| crystal | space group | system | functional | theoretical band gap [eV] |
|---|---|---|---|---|
| rhombohedral InAlS$_3$(11$\bar{2}$0) surface | R3c, rhombohedral | 6.3 Å film | PBE0@PBE | 2.9 |